formula  symmetry  method  volume per atom [Å³/atom]
SrBeI4  I41/amd  r2SCAN+rVV10  39.0